{"formula": "Ge dangling bond with two Ge and one Si back-bond near the SiO2/Si0.25Ge0.75(001) interface, the Si0.25Ge0.75 relaxed", "case": "0.5 Å into the Si0.25Ge0.75 from interface 2, total charge 0, reaction: Ge• + H2O → Ge-OH + H", "xc": "r²SCAN+rVV10", "remark": "one path at one site in one model; the released atom ends up bonded, not free; an end point may not be fully relaxed; not checked against measurements", "initial-state energy on the reaction path, measured from the bare neutral dangling bond and isolated H2O [eV]": -0.45}